Computed values

TiAl3 intermetallic (No. 139), Br bound to the Al vacancy, the lowest of the inequivalent Al sites, Br next to 4 Ti and 8 Al, including the vacancy's formation, Br taken from HBr with release of H2, removed Al referred to the pure element | r²SCAN+rVV10 on rescaled r²SCAN geometries (remark: not checked against measurements) | solution energy without ZPE correction 2.31 eV | ZPE-corrected solution energy (ZPE from r2SCAN) 2.31 eV
decomposition of SiH4* to SiH3* + H* over silicon-terminated NiSi2(111) with preadsorbed chlorine (9.5 atoms/nm²), 1.15 nm² cell | harmonic transition-state theory on rev-vdW-DF2 (remark: this method missed its lab check on clean surfaces' barriers; the surface itself rearranges; the layer rearranges into a higher form than its reference, and a lower one may exist) | 200 °C forward rate constant, log10(k/s⁻¹) -5.5 | 300 °C forward rate constant, log10(k/s⁻¹) -2.8 | 400 °C forward rate constant, log10(k/s⁻¹) -0.9 | log10 of the reverse rate coefficient in s⁻¹ per surface site at 300 °C, for unit coverages of the reacting species 4.9 | log10(reaction probability per collision from the gas) at 300 °C, site blocking by the layer ignored -14.5
Ti(CH3)Cl3 + AlH(CH3)2 → TiH(CH3)Cl2 + Al(CH3)2Cl (gas-phase ligand exchange) | collision-limit rate theory on PBE0-D3(BJ)//ωB97X-D3(BJ) (remark: not checked against measurements; no saddle was found, and the real rate may be far lower) | log10 of an upper bound on the high-pressure-limit rate coefficient in cm³ molecule⁻¹ s⁻¹ at 100 °C -11.5 | log10 of an upper bound on the high-pressure-limit rate coefficient in cm³ molecule⁻¹ s⁻¹ at 200 °C -10.9 | log10 of an upper bound on the high-pressure-limit rate coefficient in cm³ molecule⁻¹ s⁻¹ at 300 °C -10.5 | log10 of an upper bound on the high-pressure-limit rate coefficient in cm³ molecule⁻¹ s⁻¹ at 400 °C -10.2
bare Ir(111), ordered monolayer of the carboxylic acid C12H25NO2 (R-COOH → RCOO* + ½ H2, R = 11-aminoundecyl), 3.93 molecules per nm², 1 per cell | optB88-vdW on rev-vdW-DF2 geometries (remark: not checked against measurements; a thicker slab probably binds a little more strongly) | average reaction energy per adsorbate (uncoated surface and gas as reference, negative = favourable) -2.14 eV
acid dissociation [Co(C4H5O6)(H2O)4]²⁺ ⇌ [Co(C4H4O6)(H2O)4]⁺ + H⁺ in water, ligand, in any protonation state: L-tartrate | PBE0-D3(BJ)/SMD//B3LYP-D4 with 12 explicit outer waters (remark: the same calculation in ωB97M-V/SMD missed its lab check; the method's mean absolute error on like measurements is 2.2 log units) | pK_a at 25 °C 0.3
rutile GeO2 (P42/mnm) doped with H on 1.04% of the O sites (7.5×10²⁰ cm⁻³), periodic array of neutral dopants, at the undoped r2SCAN lattice, no spin-orbit coupling | LAK on r²SCAN geometries (remark: the same calculation in HSE06 missed its lab check) | theoretical Δ(E_C − E_V) on doping for the host-like band edges 0.122 eV
surface step Al(acac)(CH3)2* → Al(CH3)2* + acac* on the copper (111) surface, acac: acetylacetonate | rev-vdW-DF2 (remark: this method puts whole depositions too far uphill) | reaction energy relative to isolated adsorbed species, without coadsorbate interactions 1.52 eV
Au diffusion along the Σ11 (113)[1-10] symmetric tilt grain boundary in fcc Rh | RPBE (remark: the same calculation in r2SCAN missed its lab check) | energy difference between substitutional Au and the most stable state of Au there 0.00 eV | excess energy of the Au_Rh–V_Rh defect complex over the most favorable Au state there 1.17 eV
AlSb (aluminum antimonide), point defect K_Al | HSE | zero-phonon line for electron capture in charge state -1 0.80 eV | Franck–Condon shift for electron capture at charge -1 0.43 eV | mean phonon energy of the q → q − 1 electron-capture transition with q = -1 17 meV | configuration-coordinate crossing-point barrier for electron capture by the -1 charge state 0.08 eV | emission peak energy for radiative electron capture in charge state -1 0.37 eV | spectral width of the emission at room temperature (e⁻ capture, initial q = -1) 0.36 eV
α-cristobalite SiO2(101) with 2.4 OSiMe3 and 2.4 OH per nm², intact adsorbed SiPh(OMe)3, coverage 0.61 per nm² | r²SCAN on r²SCAN+rVV10 geometries (remark: one of several forms of this termination) | adsorbate-induced VL shift vs. the surface before adsorption -0.37 eV
extra Cu atom at an interstitial site near the amorphous HfO2/amorphous InGaZn4O7 interface, 1.7 Å into the amorphous InGaZn4O7 from interface 2, bonded to 4 O at charge +3, bonded to 3 O + 2 Zn at charge +1 | HISS (remark: one site in one model; the glass itself may hold the carrier; includes a wider rearrangement of the stack; the defect moves or rebonds away from this site; its depth differs with its charge) | +2/+1 trap level above the valence band edge of amorphous InGaZn4O7 2.97 eV
the first transition state in the aqueous cleavage of the Ga-P bond of Ga(OH)2(H2O)-PH2 (a cluster model of GaP) by HBr, 3 further explicit waters, etchant at 1 mol/L, its parts already together, a path on which the metal first binds the new group; at this point: Ga-Br forms | ωB97M-V/SMD//B3LYP-D4 (remark: the vibrations don't confirm a saddle) | forming-bond Ga–Br Wiberg index 0.24
C (Fd-3m), Al on C's site next to interstitial C, charge 0, spin 1/2, about C1 symmetry, nucleus: C with 4 C at 1.50 to 1.56 Å, 2.18 Å from the atom with the most spin | r²SCAN on HSE06 geometries (remark: in a test radical the isotropic part was over 25% off the all-electron value) | ¹³C Fermi contact term a 48.8 MHz | ¹³C anisotropic hyperfine parameter b (A∥ = a + 2b) 4.19 MHz
amorphous indium gallium zinc oxide with an atomic ratio of In:Ga:Zn = 2:1:2, defect-free, quenched sample 5 | r²SCAN ΔSCF (remark: such values missed their lab check; a learned potential made the glass) | shift of the mean ΔBE (O 1s − In 3d) from its value in crystalline In2O3 0.08 eV | change in the mean core-level separation E_b(O 1s) − E_b(Ga 2p) compared with the β-Ga2O3 crystal -0.36 eV | shift of the mean ΔBE (O 1s − Zn 2p) from its value in crystalline ZnO -0.38 eV
Al(CH3)2Cl2_ads + Cu_ads → Al(CH3)Cl2_ads + Cu(CH3)_ads on the θ-CuAl2(101) surface terminated by both Al and Cu | RPBE//rev-vdW-DF2 (remark: this method puts whole depositions too far uphill) | reaction energy relative to isolated adsorbed species, without coadsorbate interactions 0.10 eV
the reaction SiHCl3* → SiHCl2* + Cl* on Si-terminated tetragonal MoSi2(112) precovered with 8.1 CO per nm², 1.24 nm² cell | RPBE//rev-vdW-DF2 (remark: the layer has a lower arrangement that the search missed; the barrier may be too high, as the path starts above the reactants' lowest state; the surface itself rearranges; counts from the reactant's rearranged layer; the top may be too high, as its layer is in a higher form than the reactant's; may include a further rebuilding of the surface; a lower path, on which other bonds change too, may exist; it binds differently on the clean surface) | change in transition-state energy from the clean surface, with both energies relative to the gas 0.44 eV